| compound | space group | theory | remark | result |
|---|---|---|---|---|
| Nb3N4 | Amm2 | GGA-PBEsol | - | ρ 7.74 g/cm^3; density of states at the Fermi level 0.26 per eV per atom |
| K3PS3 | R3m | HSE | - | calculated energy band gap 3.66 eV |
| MgZn2As2 | P-3m1 | r2SCAN+rVV10 | - | electron effective mass for density of states calculations 0.69 mₑ; electron effective mass in the lightest direction 0.18 mₑ; electron effective mass in the heaviest direction 0.20 mₑ; energy separation to the next conduction band at the CBM 1.44 eV; hole DOS mass 1.40 mₑ; hole effective mass in the lightest direction 0.65 mₑ |
| Li3SbS4 | Pmn21 | rev-vdW-DF2 | - | ΔH_f -0.90 eV/atom |
| Lu2YCu | P4/mmm | r²SCAN | - | ΔH_f -0.08 eV/atom |
| RaC4O4 | I41/a | r²SCAN | - | electronic dielectric constant 3.16; lowest optical phonon frequency ω_opt(Γ) 66 cm-1; highest phonon frequency at Γ with the non-analytical term correction 1814 cm-1 |
| ordered VGa0.75Al2.25 | Pmm2 | r²SCAN | - | net magnetization 0.00 μB/atom |
| ZrFe2Si2 | I4/mmm | GGA-PBE | - | ΔH_f -0.66 eV/atom |
| Zn2Ge2AsP3 | Fmm2 | HSE | - | calculated smallest valence-to-conduction band separation at the same k-point 0.85 eV |
| Li2BaW2O8 | P-3 | HSE | - | calculated energy band gap 6.76 eV |
| Tb2CdTl3 | Cmmm | GGA-PBEsol | 4f moments left out | net magnetization 0.00 μB/atom |
| Ba2PaS6 | I-4m2 | r²SCAN | - | average volume per atom 26.1 A^3/atom |